First-principles data

rev-vdW-DF2 gives CH3OH* → CH2OH* + H* on the Sc/Si-terminated ScSi(010) surface (lattice constants c < a < b) (remark: this method missed its lab check) an E_a from the adsorbed reactant of 1.14 eV and an E_TS − E(gas-phase reactant) of 0.19 eV.

r2SCAN+rVV10 predicts that the etch step *Ga + *NH + HF(g) + H2O(g) → *Ga-F + *NH-H + H2O(g) (HF splitting its H-F bond over Ga and NH, with H2O as the proton's relay) on GaN(10-10) surface with one NH2 on every surface Ga atom and one H on every surface N atom (simulation cell of 0.99 nm²) (remark: not checked against measurements; a better way to the gas may need less; a lower path may exist) has an overall E_a (max. rise from any state to a later one, incl. desorption) of 3.09 eV.

TASK on r2SCAN geometries predicts that GaP:Se (F-43m, [Se] = 1.5×10²¹ cm⁻³, 6.25% of the P sublattice) (non-SOC calculation, ordered array of neutral impurities, host at its undoped r2SCAN lattice constants) (remark: not checked against measurements) has a CBM-referenced L-valley energy of the dopant-free host of 0.239 eV, a conduction valley shift (E_L − E_c)_doped − (E_L − E_c)_undoped of 0.027 eV, a Γ-valley energy relative to the conduction band minimum in the undoped host of 0.808 eV and a conduction valley shift (E_Γ − E_c)_doped − (E_Γ − E_c)_undoped of -0.079 eV.

r2SCAN+rVV10 on rev-vdW-DF2 geometries gives an ordered monolayer of the phosphonic acid C6H6F9O3P (R-PO(OH)2 → RPO3H* + ½ H2, R = 1H,1H,2H,2H-perfluorohexyl) on bare Rh(111) substrate (Γ = 2.3 molecules nm⁻², 1/cell) (remark: not checked against measurements) a reaction energy per molecule relative to the uncoated surface and gas-phase molecules (negative = favorable) of -1.88 eV and a bare-substrate work function of 5.25 eV.

DFT (r2SCAN) predicts that the recoil ejection of HfF5 from the surface of clean amorphous HfO2 after replacing O with 2 F at 5.0 nm⁻² (HfF5 kicked as a unit along the outward surface normal, shared ligands included, bound by 1 Hf-F and 4 F-Hf bonds, Hf 1.87 Å below the topmost atom, 1.19 nm² supercell, T = 0 K) (remark: not checked against measurements; a learned potential made the glass) has a single-point removal energy of neutral HfF5 with no geometry optimization of 13.01 eV.

DFT (r2SCAN) predicts that an O atom (bonded to 3 Ga at 1.84 to 2.10 Å) (the higher in coupling of 2 such) in Ga2O3 in the amorphous state (defect-free quenched configuration #7) (remark: such values missed their lab check; a learned potential made the glass) has a ¹⁷O C_Q of 5.95 MHz and a quadrupolar asymmetry of 0.70.

DFT (r2SCAN) gives Fe substituting for Ti in tetragonal dititanium nitride (space group P4_2/mnm) a magnetic moment on the Fe atom of 2.69 Bohr magnetons, a trace of the relaxation volume tensor of -2.8 Å³ and a minimum Fe-N distance of 2.02 angstrom.

HSE06 ΔSCF on r2SCAN+rVV10 geometries predicts that a Cl atom (in Cl3Ge; bonded to Ge, and to Zr of the surface; one of 2 alike) of reacted GeCl4 (split into Cl3Ge (on O and Zr) and Cl (on Zr)) on clean monoclinic ZrO2(-111) slab (adsorbed at a surface density of 0.75 × 10¹⁴ per cm²) (remark: not checked against measurements; other products may be lower) has a Cl 2p3/2 core-level shift (CLS) from the line of Cl bound to Ge in gas-phase GeCl4 of -1.10 eV.

RPBE//r2SCAN+rVV10 gives the reaction OH(surface) + 1/2 Cl2(g) → Cl(surface) + 1/2 O2(g) + 1/2 H2(g) on Ge(100)-(2×1), with one OH and one H on each dimer, and every OH on the same side of the row, after replacing 0.8 OH per nm² by Cl (1.28 nm² cell) (remark: r2SCAN+rVV10 missed its lab check on metals) an integral reaction energy at this coverage, averaged from zero coverage of 0.88 eV.

r2SCAN+rVV10 gives the reaction CH3* + H* → CH4(g) (recombinative desorption) at facing atoms of two dimer rows (Ge-CH3 and Ge-H) on clean Si(001)-(2×1) apart from the reaction site (A = 2.36 nm² per surface cell) (remark: a bare dimer is flat rather than buckled in some state) a TS distance between the C and H atoms that become bonded of 1.44 angstrom, a d(Ge–C) at the TS (bond cleaved) of 2.46 angstrom, a d(Ge–H) at the TS (bond cleaved) of 1.81 angstrom and a lower limit of the transition-state imaginary frequency of 1173 1/cm.

PBEsol ΔSCF on r2SCAN+rVV10 geometries gives an O atom (in ClMoO2; bonded to Mo) of reacted MoO2Cl2 (split into ClMoO2 (on O and Y) and Cl (on Y)) on hydroxylated bixbyite Y2O3(111) surface with 3.1 bridging OH groups per nm² (adsorbed at a surface density of 0.52 × 10¹⁴ per cm²) (remark: its lab check passed, but had no case like this; other products may be lower) an O 1s binding energy (referenced to the vacuum level of the adsorbate-free surface, calibrated to one measured line) of 534.75 eV and an O 1s binding energy shift relative to the substrate peak of 1.60 eV.

RPBE gives diffusion of the pair of substitutional S and a vacancy on Ni sites along the (110) twin boundary in MnP-type NiSi (remark: not checked against measurements) a migration barrier along [001] of 2.08 eV, a migration barrier along [1-10] of 2.08 eV, a lowest-direction migration energy relative to bulk of 0.24 eV and a migration barrier in the easiest direction minus the bulk's, plus the segregation energy of -0.58 eV.

r2SCAN+rVV10 gives a shorted capacitor of wurtzite Ga0.67Sc0.33N (0001) between Ag(111) electrodes (8 cation planes thick, ordered alloy with zigzag chains of the rarer cation, fcc Ag strained to fit the film, abrupt single-domain model, at the interface that the polarization points away from) (remark: not checked against measurements) a number of contacts from film Sc to electrode Ag, normalized by interface area of 10.6 per nm², a smallest interatomic separation between film-side Sc and electrode-side Ag of 2.96 angstrom and an average length of interfacial contacts between Sc atoms of the film and Ag atoms of the electrode of 3.23 angstrom.

rev-vdW-DF2 on r2SCAN+rVV10 geometries gives the reaction Si-C + HBr → Si-Br + H-C of one molecule with one Si-C bond in amorphous Si40C44H60 (SiC:H, [H] = 42 at.%) (one Si–C bond (1.9 Å, chosen for a low saddle-point energy), Si under attack 4-fold coordinated by C, leaving C 4-fold by Si at 84°, 104° and 136° to the bond) (remark: barely checked against measurements; the glass is a bond-switching model; probably about 0.2 eV too low, to judge by coupled cluster on molecules; the highest of 2 saddles; the molecule is no longer intact at the start) a reaction barrier measured from the molecule's most stable state beside the bond of 0.49 eV.

harmonic transition-state theory on RPBE//rev-vdW-DF2 gives cyclo[CCH2CHCHCHCH2CH2CH]* dissociating to cyclo[CCHCH2CH2CHCHCHCH]* + H* on the θ-phase CuAl2(101) surface with Al/Cu termination a log10 k_fwd (s⁻¹) at 200 °C of 2.2, a log10 k_fwd (s⁻¹) at 300 °C of 4.1, a log10 k_fwd (s⁻¹) at 400 °C of 5.4 and a log10 of the reverse rate coefficient in s⁻¹ per surface site at 300 °C, for unit coverages of the reacting species of 5.3.

PBE0-D3(BJ)//ωB97X-D3(BJ) gives MoO2F2(g) + (CH3)2NNH2(g) → MoO2(CH3N(CH3)NH)F(g) + HF(g) (remark: the same calculation in ωB97M-V missed its lab check on transition metals' reaction enthalpies) a heat of reaction ΔH at 298 K of 0.9 kJ mol⁻¹.

ωB97M-V/SMD//B3LYP-D4 gives the second intermediate in the aqueous cleavage of the Si-N bond of SiCl(OH)2-NHSiH3 (a cluster model of nitride with leftover Cl) by F⁻ with NH4⁺ (3 further explicit waters, etchant at 1 mol/L, its parts already together, associative path; at this point: adduct) a Wiberg bond order between the central Si and the leaving N of 0.45, an intrinsic atomic orbital partial charge on the central silicon atom of 1.79 e, an IAO-derived partial atomic charge on the N being displaced of -0.94 e and a Wiberg bond index of the newly formed Si–F bond of 0.58.

RPBE//rev-vdW-DF2 gives an adlayer of RuCp on Al/Ru-terminated RuAl(110) (in-plane cell area 1.01 nm²) (remark: not checked against measurements; a forced packing, past saturation) a ΔE_f per adsorbate at 4.9 nm^-2 vs. Ru(s), CH4(g), H2(g), mean of 7.69 eV.

PBEsol ΔSCF on r2SCAN+rVV10 geometries gives a surface Ti atom (bonded to 5 O, and to O of the adsorbate; 1.2 Å below the adsorbate-free surface's top heavy atom; one of 2 alike) beside reacted acetylacetone (enol) (split into C5H7O2 (on Ti) and H (on O)) on bare rutile TiO2(110) (coverage 0.87 per nm²) (remark: its calibration, in a metal, may not carry over; other products may be lower; less sure, as electrons probably drifted into a level that the hole pulls down; less sure for a transition metal in a compound) a Ti 2p3/2 binding energy (referenced to the vacuum level of the adsorbate-free surface, calibrated to one measured line) of 463.47 eV.

hybrid DFT (HSE06) gives Mg on C's site next to Si on C's site in C (space group Fd-3m) (charge +1, spin 1/2, about Cs symmetry) (remark: probably depends on the cell's size) an integrated spin density summed over all C sites of 0.98 electrons, an integrated spin density summed over all Mg sites of 0.02 electrons and an integrated spin density summed over all Si sites of 0.00 electrons.

PBEsol with a finer k-mesh on r2SCAN+rVV10 geometries gives a shorted capacitor of wurtzite Ga0.67Sc0.33N (0001) between Al-ended RuAl(001) electrodes (8 cation planes thick, ordered alloy with zigzag chains of the rarer cation, CsCl-type RuAl strained to fit the film, abrupt single-domain model) (remark: the same calculation in r2SCAN+rVV10 missed its lab check; includes any change in the interface's bonding) a Φ_n(P away from electrode) − Φ_n(P toward electrode) of 0.20 eV.

HSE06 ΔSCF on r2SCAN geometries gives an O atom (of a hydroxyl; neighbours Zn at 1.92 Å (which has 4 O), In at 2.18 Å (7 O), In at 2.57 Å (6 O); H at 0.993 Å; 0.99 Å from the defect) at an O vacancy holding two H (charge +2; as one H on metal and a hydroxyl; the missing O was bonded to 1 In and 2 Zn; nearest metals Zn at 1.9 Å, Zn at 2.0 Å, In at 2.1 Å, In at 3.3 Å and Ga at 3.4 Å) in amorphous phase of In-Ga-Zn-O with 3:1:2 cation stoichiometry (remark: a learned potential made the glass; without the cell's charged background, about 0.2 eV higher per unit of positive charge) an oxygen 1s core-level binding energy minus its mean value in the film without defects of 1.26 eV.

r2SCAN+rVV10 on rescaled PBEsol geometries gives the step along [010] on the (100) surface of Pt (space group Fm-3m) (unreconstructed, one layer high, from the vicinal (701) surface with terraces 13.7 Å wide) (remark: this method missed its lab check) a formation energy per step-edge period of 222 meV and a step line energy of 56.5 meV/Å.

optB88-vdW//rev-vdW-DF2 predicts that the overall W(s) deposition reaction from W(C6H6)2(g) and 6 O2(g), releasing C6H6(g), 6 CO2(g) and 3 H2(g) (remark: this method missed its lab check, putting depositions too far uphill) has a ΔE_el for the reaction of -26.27 eV, a reaction free energy ΔG(T = 200 °C, p_i = 1 bar for each gas) of -28.31 eV, a reaction free energy ΔG(T = 300 °C, p_i = 1 bar for each gas) of -28.66 eV and a reaction free energy ΔG(T = 400 °C, p_i = 1 bar for each gas) of -29.03 eV.